Calculated properties

[DD-PBE0 on HSE06 geometries] beta-Ga₂O₃, In dopant on a Ga site complexed with a Be dopant on a Ga site (InGa–BeGa), charge 0, spin 1/2, on the Ga site with 4 O at a mean 1.84 Å and the Ga site with 6 O at a mean 2.00 Å, about C1 symmetry, nucleus: O with 1 Be at 1.84 Å, 1 Ga at 2.10 Å and 1 In at 2.22 Å, with the most spin: isotropic ¹⁷O hyperfine coupling a = -51.7 MHz, axial ¹⁷O hyperfine coupling b (A∥ = a + 2b) = -132 MHz, quadrupole coupling eQVzz/h of ¹⁷O = -14.1 MHz, net spin on the atom (in its Voronoi cell) = 0.900 electrons
[r2SCAN] non-crystalline In-Zn oxide of metal composition In:Zn = 5:1, O atom (bonded to 4 In; 3.56 Å from the defect) at an O vacancy holding two H (charge +2; as one H on metal and a hydroxyl; the missing O was bonded to 3 In; nearest metals In at 1.9 Å, In at 2.2 Å, In at 2.7 Å, In at 3.1 Å and In at 3.3 Å) (remark: such values missed their lab check; a learned potential made the glass): quadrupole coupling C_Q of ¹⁷O = 1.81 MHz, field-gradient asymmetry η = 0.51
[HSE06 ΔSCF on r2SCAN+rVV10 geometries] hydroxylated (-111) surface of monoclinic HfO₂ with 2.3 terminal and 2.3 bridging OH groups per nm², N atom (in C6H19N3OTa; bonded to 2 C and Ta; accepting an H bond from O; one of 2 alike) of the adsorbed product of the step O-Ta(NMe2)4* + H2O → O-Ta(NMe2)3(OH)* + HNMe2 (earlier: Ta(NMe2)5 binds at O-H and loses NMe2 as HNMe2), coverage 0.76 per nm² (remark: not checked against measurements; the product may have lower forms): core-level N 1s binding-energy shift (relative to N bonded to 2 C and Ta in gaseous Ta(NMe2)5, a mean over 5 such atoms) = 0.22 eV
[r2SCAN+rVV10] non-crystalline Si₂N₂O with functional groups at areal densities of 1.7 nm⁻² (NH₂), 3.4 nm⁻² (OH) and 3.4 nm⁻² (NH), etch step (*NH)(*O)SiF2 + HF(g) → (*NH)SiF3 + *OH (HF breaking the Si-O back bond, with a neighbouring group of the surface as the proton's relay; once the site has reacted with 1 HF), at the Si that starts bonded to F at 1.58, F at 1.60, O at 1.62 and N at 1.68 Å, whose 1.62 Å bond breaks, 1.18 nm² cell (remark: not checked against measurements; one patch of a glass that a learned potential made; one site of one small amorphous model; the surface is metastable, as it has a lower form): adsorption energy before reaction (negative if bound) = -1.03 eV, reaction energy (from the separated reactants to the product, at the best site found) = -0.74 eV
[harmonic transition-state theory on optB88-vdW//rev-vdW-DF2] reaction Ru(chd)(CO)3* → Ru(chd)(CO)2* + CO* on Ru(0001) precovered with 7.5 CO per nm², 1.59 nm² cell, chd: 1,3-cyclohexadiene (remark: the same calculation in rev-vdW-DF2 missed its lab check on clean surfaces' barriers; may be too fast, as any rise to the separated fragments isn't counted): log10 of the forward rate constant in s⁻¹ (200 °C) = 11.5, log10 of the forward rate constant in s⁻¹ (300 °C) = 11.9, log10 of the forward rate constant in s⁻¹ (400 °C) = 12.1, log10 of the reaction probability per collision from the gas (300 °C, if the layer doesn't block it) = 0.0
[one-shot HSE06 on r2SCAN+rVV10 orbitals and geometries] free-standing (001) slab of polar orthorhombic (Pca21) Hf₀.₅Zr₀.₅O₂ with 6 cation layers, polar axis c, Hf and Zr in alternate planes, 1×2 cell, with 2 × (OH⁻ added on the positive face and H⁺ added on the negative face), doped with 2 Sc for Hf and 1 O vacancy per 53 Å² cell, dopants in the middle layers (remark: not checked against measurements; sensitive to the arrangement of H; the k-mesh can miss a band edge): ionisation energy (polarization's positive face) = 7.56 eV, ionisation energy (polarization's negative face) = 7.86 eV, electron affinity (polarization's positive face) = 2.20 eV, electron affinity (polarization's negative face) = 2.50 eV, calculated band gap (counting any surface states) = 5.36 eV
[optB88-vdW//rev-vdW-DF2] reaction Al(CH3CH(CH2)CH3)2F* → Al(CH3CH(CH2)CH3)F* + CH3CH(CH2)CH3* on Al-terminated D023-ZrAl3(110) (remark: this method puts whole depositions too far uphill): reaction energy (each species adsorbed separately) = -0.14 eV
[r2SCAN] zinc blende InP in F-43m, Tc dopant on an In site (TcIn), in its lowest form at each charge: isotropic principal value of the elastic dipole (positive if it expands the crystal) (charge +1, Fermi level at the valence band top) = -5.2 eV
[r2SCAN+rVV10] clean Si(001)-2×1, strained by +1.5% in its plane, neutral As atom on Si's site, 2.44 nm² cell (remark: a carrier lies partly on the slab's underside; its k-points omit Γ, so the gap may be too wide; the reference's carrier lies at the surface, so it depends on that one's depth): highest occupied level of the slab (with As in the third atomic layer (between the dimer rows), relative to vacuum) = -5.01 eV, lowest unoccupied level of the slab (with As in the third atomic layer (between the dimer rows), relative to vacuum) = -4.90 eV, highest occupied level of the slab (with As in the third atomic layer (under a dimer row), relative to vacuum) = -5.05 eV, lowest unoccupied level of the slab (with As in the third atomic layer (under a dimer row), relative to vacuum) = -4.84 eV
[HSE06-D3(BJ) on r2SCAN+rVV10 geometries] bilayer of H-MoSTe (S-Mo-Te from the bottom) in AbA AcA stacking, sites lettered from the bottom, anions in capitals (remark: not checked against measurements; rough, as the gap is nearly or fully closed): electrostatic potential step (vacuum above minus below) = 3030.0 mV
[ωB97M-V/C-PCM//B3LYP-D4] Si-O bond cleavage in Si(OH)₂-O of ring Si(OH)₂O(SiH₂O)₃ by H₂F₃⁻ in water (SiO₂ cluster model), 3 further explicit waters, etchant at 1 mol/L, associative path (remark: this method missed its lab check): Gibbs energy of the reactant complex relative to the separated reactants (25 °C) = 23.8 kJ/mol, Gibbs energy of the first transition state relative to the separated reactants (Si-F forms and H transfer, 25 °C) = 49.0 kJ/mol, Gibbs energy of the intermediate relative to the separated reactants (adduct, 25 °C) = 39.2 kJ/mol, Gibbs energy of the second transition state relative to the separated reactants (Si-O breaks and H transfer, 25 °C) = 49.4 kJ/mol, Gibbs energy of the product complex relative to the separated reactants (25 °C) = 8.4 kJ/mol
[PBEsol] hydroxylated α-cristobalite SiO₂(101) (single silanols, 4.9 OH/nm²), band of the symmetric Si-C stretch of CH3 bonded to Si (one mode per cell) at the reacting site after the step O-H* + SiMe3(NEt2) → O-SiMe2(NEt2)* + CH4, 1.6 nm² cell (remark: not checked against measurements; the product may have lower forms; less sure, as it couples to atoms that were held): infrared intensity (per cell, field normal to the surface) = 1.7 km/mol
[RPBE] Zn_5 cluster adsorbed on Mo(110), unreacted with the surface (remark: the same calculation in r2SCAN+rVV10 missed its lab check): energy of the heaped or upright form less the flat-lying form = 0.78 eV
[PBEsol at r2SCAN's lattice] B4 OZn, Si dopant on a Zn site complexed with a N dopant on an O site (SiZn–NO), charge +1, Cs symmetry: mean distance from Si to 3 O neighbours (for the defect's Si) = 1.700 Å, bond length N-Si (at the defect) = 1.702 Å
[rev-vdW-DF2 on r2SCAN+rVV10 geometries] one Se atom on isolated single-layer h-BN with a tetravacancy (N + 3 nearest neighbours) whose 6 rim atoms are O-substituted, at the transition state for passing through: net spin moment = 2 μB
[DD-PBE0 on HSE06 geometries] 4H-CSi in P6₃mc, Os dopant on a Si site (OsSi), 4H polytype, charge +2, spin 1, on the quasi-cubic site of Si, about C3v symmetry, nucleus: C with 4 Si at 1.88 to 1.92 Å, 3.1 Å from the atom with the most spin: isotropic ¹³C hyperfine coupling a = -1.52 MHz, axial ¹³C hyperfine coupling b (A∥ = a + 2b) = 0.42 MHz, net spin on the atom (in its Voronoi cell) = -0.004 electrons
[ωB97M-V/C-PCM//B3LYP-D4] Si-Si bond oxidation in an aqueous medium with HO₂⁻ as the oxidant (silicon represented by a SiH₂(SiH₃)-SiH₃ cluster), 4 further explicit waters, etchant at 1 mol/L, multistep oxidation (remark: this method missed its lab check; the change with temperature is unreliable): log10 of the Eyring rate per bond in s⁻¹ (80 °C, 1 mol/L of etchant) = 4.5
[HSE06 ΔSCF on r2SCAN+rVV10 geometries] monoclinic ZrO₂(-111) hydroxylated to 4.5 bridged OH groups/nm², N atom (bonded to 2 H and C, and to Zr of the surface; donating an H bond to O) of intact adsorbed BuNH2, coverage 0.75 per nm² (remark: not checked against measurements; a bond of the surface opens): core-level N 1s binding-energy shift (relative to N bonded to 2 H and C in gaseous BuNH2) = -0.62 eV
[HSE06-D3(BJ)//r2SCAN+rVV10] otherwise H-passivated Si(110) surface, reaction F* + H* → HF(g) (recombinative desorption) at two top atoms that face each other across a trough (Si-F and Ge-H), 1.25 nm² cell (remark: not checked against measurements): reaction energy (to the separated products) = 2.90 eV, reaction energy (to the adsorbed products, before desorption) = 2.78 eV, desorption energy of the gaseous product = 0.11 eV
[harmonic transition-state theory on RPBE//rev-vdW-DF2] elementary step CH₃CH₂CH₂N(CH₃)CH₃* + * → CH₃CHCH₂N(CH₃)CH₃* + H* on Ni₂Al₃(10-11) with Al termination: log10 of the forward rate constant in s⁻¹ (200 °C) = 0.8, log10 of the forward rate constant in s⁻¹ (300 °C) = 2.8, log10 of the forward rate constant in s⁻¹ (400 °C) = 4.2, log10 of the backward rate constant in s⁻¹ (300 °C, per site at unit coverages) = -1.2, log10 of the reaction probability per collision from the gas (300 °C) = -14.0
[r2SCAN+rVV10//rev-vdW-DF2] the reaction SiH3CH3* → SiH2CH3* + H* on Si-terminated tetragonal MoSi2(112) precovered with 12.1 O per nm², 1.24 nm² cell (remark: the same calculation in rev-vdW-DF2 missed its lab check on clean surfaces' barriers; the layer has a lower arrangement that the search missed; the surface itself rearranges; may include a further rebuilding of the surface; it binds differently on the clean surface): energy of the transition state less that on the clean surface, both relative to the gas = 0.85 eV
[PBEsol on HSE06 geometries] beta-N₄Si₃ in P6₃/m, Ag dopant on a Si site (AgSi), charge 0, spin 3/2, about Cs symmetry, nucleus: Si with 4 N at 1.71 to 1.74 Å, 4.13 Å from the atom with the most spin, mean of 2 alike: net spin on the atom (in its Voronoi cell) = 0.010 electrons
[r2SCAN on HSE06 geometries] theta-Al2O3 in C2/m, Ga on Al's site next to a vacancy of O, charge -1, spin 1/2, on the Al site with 4 O at a mean 1.77 Å and the O site with 3 Al at a mean 1.79 Å, about C1 symmetry, nucleus: Al with 5 O at 1.89 to 2.05 Å, with the most spin (remark: the sign means little, as η is near 1): quadrupole coupling eQVzz/h of ²⁷Al = -4.72 MHz
[r2SCAN] amorphous In-Ga-Zn oxide (In:Ga:Zn = 2:3:1), O atom (bonded to 2 In and 1 Ga; 3.18 Å from the defect) at interstitial H (charge +1; as a hydroxyl; nearest metals Ga at 2.5 Å, In at 2.6 Å, In at 2.6 Å, In at 2.8 Å and Zn at 3.2 Å) (remark: not checked against measurements; a learned potential made the glass; includes a lasting rearrangement of the glass; without the cell's charged background, about 0.2 eV higher per unit of positive charge; with the core hole its sign may differ): initial-state O 1s binding-energy shift (relative to its element's mean in the defect-free film) = -0.14 eV, initial-state O 1s binding-energy shift (relative to the same atom without the defect) = 0.05 eV
[r2SCAN + T-matrix] Si-I, S substitutional (SSi), charge +2 (remark: not checked against measurements): lowest resonant phonon-scattering frequency (sharp or broad, from the scattering phase shifts) = 7.6 THz
[B2GP-PLYP-D3(BJ)//ωB97X-D3(BJ)] gas-phase dissociative electron attachment e⁻ + MgH(NEt2) → MgH⁻ + NEt2 (remark: not checked against measurements): thermochemical threshold energy at 0 K = 2.36 eV
[detailed balance with unit sticking on optB88-vdW//rev-vdW-DF2] CH₃OH on the Al/Ru-terminated (110) surface of RuAl (remark: the same calculation in rev-vdW-DF2 missed its lab check on binding energies): log10 of the desorption rate constant in s⁻¹ (200 °C) = 9.1, log10 of the desorption rate constant in s⁻¹ (300 °C) = 10.2, log10 of the desorption rate constant in s⁻¹ (400 °C) = 11.0
[HSE06 + transition-state theory with a kT/h prefactor] Si₂Ge-back-bonded Ge dangling bond near the interface of SiO₂ with strain-free Si₀.₅Ge₀.₅(001), 0.5 Å into the Si0.5Ge0.5 from interface 2, total charge +1, reaction: Ge-H + H in a bond of the channel → bare Ge + H2 (remark: one path at one site in one model; this method missed its lab check): log10 of the zero-point-corrected reverse rate per second (at 125 °C) = 5.2, log10 of the zero-point-corrected reverse rate per second (at 400 °C) = 8.6
[optB86b-vdW on r2SCAN geometries] NNb₂ in P-31m, Cd diffusion via vacancies, on Nb's site, paired with a vacancy of Nb, rich limits set by the pure elements or spontaneous vacancies, ignoring other compounds (remark: the same calculation in r2SCAN missed its lab check; diffusion in real samples may be far faster): activation energy of diffusion with equilibrium vacancies (Nb-rich) = 6.07 eV, activation energy of diffusion with equilibrium vacancies (N-rich) = 4.49 eV
[HSE06] Al₂MgO₄ spinel in Fd-3m, Au dopant on a Mg site (AuMg): highest stable charge = 2 e, lowest stable charge = -1 e
[binary-encounter-Bethe (BEB) theory on G0W0 levels//ωB97X-D3(BJ)] gaseous SBr, name: sulfur monobromide (remark: not checked against measurements): electron-impact ionization rate coefficient (Maxwellian electrons, kT = 2 eV) = 3e-16 m³/s, electron-impact ionization rate coefficient (Maxwellian electrons, kT = 3 eV) = 2.3e-15 m³/s, electron-impact ionization rate coefficient (Maxwellian electrons, kT = 5 eV) = 1.4e-14 m³/s, electron-impact ionization rate coefficient (Maxwellian electrons, kT = 10 eV) = 6.6e-14 m³/s
[r2SCAN] Mn_Ni at the Σ11 (113)[1-10] symmetric tilt grain boundary in CaF2-type NiSi₂, one solute atom per 0.72 nm² (remark: not checked against measurements; the cut leaves faces that lie above the crystal's plain ones): Rice-Wang change in the work of separation per solute atom (negative if embrittling) (solute at its most stable site on either fracture surface) = 0.23 eV, change in the work of separation per area (solute at its most stable site on either fracture surface) = 0.05 J/m², free-surface segregation energy from a substitutional site in bulk NiSi2 (negative if bound) (solute at its most stable site on either fracture surface) = 0.87 eV